[GFN1-xTB (tight binding)] Ge5C7 (space group P3m1), at 2 GPa: atomic volume = 11.4 A^3/atom
[PET-OMat-S (machine-learned potential)] Zn2Sn3O8 (space group C2/m), at a pressure of 3 GPa: atomic volume = 12.6 A^3/atom
[optB88-vdW] Ge2Ga2Te5 (space group P-3m1): atomic volume = 28.3 A^3/atom
[PBEsol] WMoO6 (space group P21), +1.5% strain applied along the [100] axis: atomic volume = 13.8 A^3/atom
[PET-OMat-S (machine-learned potential)] Cu3Mg2CdAs4 (space group P-42m): atomic volume = 20.7 A^3/atom
[GFN1-xTB (tight binding)] HfTi3O8 (space group Pm) (remark: doubtful: it relaxed to a cell whose proportions differ from the given one's by over 8%): atomic volume = 15.9 A^3/atom
[SCAN] B5P3As2 (space group R3m), (0001) plane strained biaxially by +2%: atomic volume = 12.8 A^3/atom
[PBE] Ru4Ge3C (space group R3): atomic volume = 13.9 A^3/atom